DFT results

rev-vdW-DF2 predicts that the decomposition of H2O* into OH* and H* over Rh(211) with MeCp preadsorbed at 1.7 × 10¹⁴ cm⁻² (slab area 1.78 × 10⁻¹⁴ cm² per cell) (remark: the layer has a lower arrangement that the search missed; counts from the reactant's rearranged layer) has a transition-state O–H bond length for the bond being broken of 1.54 Å, an absolute value of the transition-state imaginary frequency, frozen slab of 715 1/cm, a net QTAIM charge on the adsorbate in the transition state of -0.30 e and a change in forward activation energy on including zero-point energy of -0.17 eV.
rev-vdW-DF2 gives the elementary step HCOOH* → HCOO* + H* on PF3-covered Ir(111) with 2.9 preadsorbed PF3 per nm² (slab area 1.03 × 10⁻¹⁴ cm² per cell) a transition-state O–H bond length for the bond being broken of 1.53 Å, an absolute value of the transition-state imaginary frequency, frozen slab of 316 1/cm, a net QTAIM charge on the adsorbate in the transition state of -0.31 e and a change in forward activation energy on including zero-point energy of -0.16 eV.
rev-vdW-DF2 predicts that the reaction CH3CH(CH3)OH* → CH3CH(CH3)O* + H* on Ru(0001) precovered with 4.9 C2H5 per nm² (1.02 nm² cell) (remark: the layer has a lower arrangement that the search missed; the search may have missed a lower arrangement of the layer) has a transition-state O–H bond length for the bond being broken of 1.38 Å, an absolute value of the transition-state imaginary frequency, frozen slab of 1130 1/cm, a net QTAIM charge on the adsorbate in the transition state of -0.35 e and a change in forward activation energy on including zero-point energy of -0.22 eV.